Relaxed structures from a DFT study of the reaction PH2C(CH3)3(g) → PHC(CH3)3* + H* (dissociative adsorption; PHC(CH3)3 goes to the In atom and H to the As atom) at two bonded surface atoms (bare In and bare As) on clean InAs(110)

They can include metastable forms and reference structures, such as a clean host or a free molecule. Learned potentials proposed many of the starting structures, and made any amorphous part.

A slab (As30C4H23In30P), relaxed in r2SCAN+rVV10 with the first 24 atoms held:
88
Lattice="12.9031 0 0 0 12.1652 0 0 0 27.5" pbc="T T F"
H 0 1.01 6
H 4.301 1.01 6
H 8.602 1.01 6
H 0 7.093 6
H 4.301 7.093 6
H 8.602 7.093 6
H 2.151 3.679 6.18
H 6.452 3.679 6.18
H 10.753 3.679 6.18
H 2.151 9.761 6.18
H 6.452 9.761 6.18
H 10.753 9.761 6.18
In 0 0 7.429
In 4.301 0 7.429
In 8.602 0 7.429
As 2.151 4.562 7.429
As 6.452 4.562 7.429
As 10.753 4.562 7.429
In 0 6.083 7.429
In 4.301 6.083 7.429
In 8.602 6.083 7.429
As 2.151 10.645 7.429
As 6.452 10.645 7.429
As 10.753 10.645 7.429
In 2.149 2.954 9.541
In 6.453 2.952 9.538
In 10.753 2.954 9.539
In 2.155 9.03 9.533
In 6.446 9.031 9.536
In 10.753 9.031 9.536
As -0.001 1.428 9.604
As 4.301 1.431 9.603
As 8.604 1.428 9.603
As 0.002 7.511 9.606
As 4.301 7.504 9.607
As 8.601 7.512 9.605
As 2.148 4.434 11.732
As 6.454 4.436 11.725
As 10.754 4.439 11.729
In 0.002 5.972 11.721
In 4.3 5.962 11.722
In 8.602 5.971 11.719
As 2.151 10.515 11.723
As 6.452 10.515 11.728
As 10.754 10.509 11.73
In 0 12.047 11.712
In 4.301 12.05 11.709
In 8.605 12.045 11.709
As 0.011 1.438 13.847
As 4.298 1.446 13.845
As 8.593 1.445 13.839
In 10.755 2.954 13.948
As 0.007 7.511 13.876
As 4.302 7.485 13.858
As 8.596 7.513 13.873
In 2.171 9.031 13.94
In 6.431 9.032 13.949
In 2.157 2.987 13.976
In 6.44 2.984 13.961
In 10.753 9.032 13.955
In 4.3 11.644 15.537
In 8.624 11.646 15.532
In 12.893 11.632 15.536
In 0.013 5.525 15.568
In 8.604 5.524 15.556
In 4.303 5.702 15.788
As 2.159 4.246 16.289
As 6.451 4.245 16.27
As 10.757 4.242 16.272
As 10.752 10.337 16.275
As 2.149 10.351 16.255
As 6.464 10.371 16.254
H 4.495 8.738 17.635
P 4.179 7.389 17.899
H 6.906 6.388 18.338
H 2.862 7.546 18.383
H 6.897 8.122 18.717
C 6.632 7.13 19.092
H 5.052 4.876 19.152
C 5.145 7.037 19.445
C 4.79 5.622 19.906
H 7.226 6.932 19.988
H 3.726 5.526 20.133
H 5.021 9.081 20.19
C 4.788 8.066 20.518
H 5.349 5.389 20.817
H 3.73 8.022 20.781
H 5.37 7.861 21.421

A slab (As30C4H23In30P), relaxed in r2SCAN+rVV10 with the first 24 atoms held:
88
Lattice="12.9031 0 0 0 12.1652 0 0 0 27.5" pbc="T T F"
H 0 1.01 6
H 4.301 1.01 6
H 8.602 1.01 6
H 0 7.093 6
H 4.301 7.093 6
H 8.602 7.093 6
H 2.151 3.679 6.18
H 6.452 3.679 6.18
H 10.753 3.679 6.18
H 2.151 9.761 6.18
H 6.452 9.761 6.18
H 10.753 9.761 6.18
In 0 0 7.429
In 4.301 0 7.429
In 8.602 0 7.429
As 2.151 4.562 7.429
As 6.452 4.562 7.429
As 10.753 4.562 7.429
In 0 6.083 7.429
In 4.301 6.083 7.429
In 8.602 6.083 7.429
As 2.151 10.645 7.429
As 6.452 10.645 7.429
As 10.753 10.645 7.429
In 2.158 2.947 9.534
In 6.445 2.948 9.536
In 10.753 2.947 9.533
In 2.15 9.037 9.539
In 6.452 9.036 9.539
In 10.753 9.036 9.54
As 0.002 1.429 9.605
As 4.302 1.419 9.611
As 8.6 1.43 9.604
As 0 7.511 9.603
As 4.301 7.513 9.603
As 8.603 7.51 9.604
As 2.153 4.428 11.728
As 6.45 4.427 11.731
As 10.753 4.422 11.728
In -0.001 5.957 11.705
In 4.301 5.966 11.71
In 8.604 5.956 11.707
As 2.15 10.522 11.726
As 6.453 10.523 11.726
As 10.753 10.527 11.726
In 0.003 12.058 11.72
In 4.301 12.053 11.736
In 8.6 12.058 11.719
As 0.004 7.524 13.831
As 4.303 7.534 13.84
As 8.598 7.522 13.834
As 0.009 1.43 13.878
As 4.301 1.393 13.892
As 8.595 1.432 13.875
In 10.752 9.04 13.942
In 6.429 2.949 13.956
In 2.174 2.95 13.952
In 10.754 2.95 13.957
In 2.153 9.061 13.957
In 6.451 9.065 13.959
In 4.303 5.574 15.537
In 8.621 5.564 15.533
In 12.884 5.565 15.529
In 0.009 11.606 15.563
In 8.601 11.608 15.56
In 4.302 11.738 15.797
As 2.143 4.296 16.25
As 6.46 4.294 16.257
As 10.754 4.259 16.274
As 2.142 10.303 16.276
As 6.466 10.309 16.277
As 10.755 10.323 16.269
P 4.261 1.227 17.915
H 3.146 2.095 17.9
H 5.287 2.201 17.886
H 3.111 11.007 19.193
H 5.666 11.138 19.173
H 2.154 0.228 19.728
H 6.482 0.453 19.698
C 4.304 0.609 19.665
C 3.095 11.86 19.874
C 5.603 11.989 19.856
H 3.339 2.383 20.487
H 5.106 2.464 20.481
C 4.252 1.801 20.622
H 3.108 11.477 20.898
H 5.644 11.606 20.879
H 4.272 1.437 21.654

A slab (As30C4H23In30P), relaxed in r2SCAN+rVV10 with the first 24 atoms held:
88
Lattice="12.9031 0 0 0 12.1652 0 0 0 27.5" pbc="T T F"
H 0 1.01 6
H 4.301 1.01 6
H 8.602 1.01 6
H 0 7.093 6
H 4.301 7.093 6
H 8.602 7.093 6
H 2.151 3.679 6.18
H 6.452 3.679 6.18
H 10.753 3.679 6.18
H 2.151 9.761 6.18
H 6.452 9.761 6.18
H 10.753 9.761 6.18
In 0 0 7.429
In 4.301 0 7.429
In 8.602 0 7.429
As 2.151 4.562 7.429
As 6.452 4.562 7.429
As 10.753 4.562 7.429
In 0 6.083 7.429
In 4.301 6.083 7.429
In 8.602 6.083 7.429
As 2.151 10.645 7.429
As 6.452 10.645 7.429
As 10.753 10.645 7.429
In 2.15 2.952 9.536
In 6.452 2.955 9.541
In 10.754 2.953 9.538
In 2.157 9.03 9.536
In 6.446 9.027 9.531
In 10.75 9.03 9.534
As 0 1.427 9.605
As 4.301 1.43 9.603
As 8.603 1.431 9.601
As 0.001 7.514 9.603
As 4.301 7.5 9.614
As 8.6 7.508 9.607
As 2.15 4.44 11.721
As 6.453 4.436 11.734
As 10.757 4.438 11.728
In 0.002 5.975 11.717
In 4.304 5.967 11.74
In 8.603 5.969 11.722
As 2.15 10.514 11.727
As 6.45 10.515 11.717
As 10.748 10.507 11.728
In 4.301 12.049 11.71
In 8.601 12.047 11.706
In 12.897 12.04 11.709
As 0.005 1.425 13.846
As 4.299 1.444 13.845
As 8.595 1.45 13.834
In 2.148 2.972 13.942
In 10.756 2.954 13.946
As 0.007 7.511 13.872
As 4.303 7.501 13.882
As 8.598 7.509 13.875
In 6.444 9.039 13.938
In 6.441 2.984 13.973
In 2.165 9.037 13.952
In 10.755 9.032 13.956
In 0.006 11.624 15.545
In 4.305 11.64 15.535
In 8.635 11.647 15.52
In 8.589 5.526 15.567
In 12.9 5.519 15.555
In 4.288 5.685 15.763
As 6.476 10.372 16.233
As 2.137 4.222 16.254
As 6.441 4.249 16.286
As 10.745 4.239 16.271
As 2.162 10.341 16.273
As 10.759 10.338 16.274
H 6.651 7.805 18.084
P 3.949 6.636 18.297
H 4.68 9.445 18.306
H 2.633 7.045 18.612
H 3.915 5.38 18.941
H 6.732 6.368 19.123
C 6.453 7.424 19.089
C 4.589 9.101 19.337
C 4.988 7.633 19.482
H 3.563 9.27 19.668
H 7.097 7.968 19.786
H 5.255 9.716 19.949
C 4.742 7.156 20.913
H 5.05 6.117 21.048
H 3.69 7.245 21.193
H 5.326 7.774 21.601
